[HSE06+D3(BJ)] H-decorated V_S near the interface between amorphous HfO2 and monolayer MoS2, 1.5 Å into the monolayer MoS2 from interface 1 (remark: one site in one model; the passivant doesn't stay bonded at the defect; a broken-symmetry spin state; its depth differs with its charge; this method missed its lab check): CTL (0/-1) referenced to the VBM of single-layer MoS2 = 1.75 eV